Simulation summary

Task: estimate the r2SCAN result for a (20-1)-oriented surface of Ti2VC2 (No. 12).
Answer: work function 3.9 eV

Task: estimate the HSE06 result for Ca4NCl5 (No. 12).
Answer: calculated band gap 3.9 eV

Q: What does r2SCAN give for NaPd6Sn4 (P-6m2)?
A: The shear modulus is 16 GPa and the Young's modulus is 47 GPa.

Q: What does HSE06 give for SmCuO2 (R-3m) (remark: 4f levels left out)?
A: The calculated least direct gap is 3.89 eV.

Task: estimate the G0W0 from r²SCAN, with the vacuum from r²SCAN result for a (110)-oriented surface of Si2ON2 (No. 36).
Answer: electron affinity by G0W0 1.09 eV and ionisation energy by G0W0 at the most stable face 8.74 eV

Q: What does r²SCAN+rVV10 give for Ba4O3 (No. 166)?
A: The density is 5.50 g/cm³, the energy above competing phases is 44 meV/atom, the cohesive energy is 4.88 eV/atom and the states at Fermi level is 0.40 per eV per atom.

Task: estimate the r2SCAN result for the (332) surface of Ti2Al (I4/mcm).
Answer: surface energy 1.7 J/m²

Q: What does r2SCAN give for Pt3Ag2 (No. 166)?
A: The shear modulus is 57 GPa and the Young's modulus is 155 GPa.

Q: What does r2SCAN give for a (001)-oriented surface of CuCdAlTe3 (No. 122)?
A: The surface energy is 0.4 J/m².

Task: estimate the r2SCAN result for URhGa5 (No. 123).
Answer: energy of formation -0.5 eV per atom

Q: What does PBEsol give for Sc3Mg4Al (Immm)?
A: The volume is 22 Å³ per atom.

Q: What does r²SCAN+rVV10 give for ScGeSe3 (Cmc21)?
A: The net moment is 0.0 μB per atom.

Q: What does HSE06 give for TmAuW2O8 (No. 13)?
A: The energy of formation is -2.1 eV per atom.

Task: estimate the r2SCAN result for a (100)-oriented surface of PtBiSb (No. 198) (remark: on (100), O next to Bi, H to Pt).
Answer: barrier to splitting adsorbed H2O in r2SCAN 1.20 eV, barrier to splitting gaseous H2O in r2SCAN 0.98 eV, energy of H2O's fragments side by side in r2SCAN 0.46 eV and transition-state energy for splitting H2O in r2SCAN 0.982 eV

Q: What does r2SCAN give for TaNb2Si2 (No. 127)?
A: The bulk modulus is 211 GPa.

Task: estimate the r²SCAN+U result for Sr2MoO4 (No. 64).
Answer: net moment 0.0 μB per atom

Task: estimate the r2SCAN result for a (103)-oriented surface of TiV2C3 (No. 71).
Answer: surface energy 1.5 J/m²

Q: What does r²SCAN0 give for Hf7Sn8OsF48 (No. 139) (remark: the magnetic order is undecided)?
A: The largest atomic moment is 1.01 μB and the magnetisation is 0.02 T.

Experiment gives GaSb (F-43m) a bulk modulus of 57 GPa (zincblende).
Task: estimate the r2SCAN result for zinc-blende GaSb (F-43m).
Answer: bulk modulus 53 GPa

Q: What does HSEsol give for Sr7Cu8MgO16 (No. 12)?
A: The largest atomic moment is 0.63 μB and the magnetisation is 0.00 T.

In the lab, CdTe (F-43m) shows an ionisation energy of 5.8 eV.
Task: estimate the r2SCAN result for a (11-20)-oriented surface of wurtzite CdTe (No. 186).
Answer: ionization potential 5.6 eV

Task: estimate the the study of a defect (r²SCAN, against HSE06's band edges) result for interstitial Zn in LiNbO3-type ZnSnO3 (R3c).
Answer: defect's formation energy in mid-gap, under the growth that favours it -0.57 eV and interstitial's formation energy in mid-gap, from its element -1.04 eV

Task: estimate the r²SCAN+rVV10 result for a (102)-oriented surface of chalcopyrite CdSnP2.
Answer: surface energy 0.8 J/m²

Q: What does HSE06 give for Ac(CN2)Cl (No. 11)?
A: The calculated band gap is 5.0 eV.